Calculated properties

Compound & Theory & Remark & Reaction enthalpy at 298 K [kJ/mol] \\
\hline
the gas-phase ligand exchange ReCl5 + Al(CH3)3 → Re(CH3)Cl4 + Al(CH3)2Cl & PW6B95-D3(BJ)//ωB97X-D3(BJ) & not checked against measurements; strong spin-orbit coupling is left out & -109.9 \\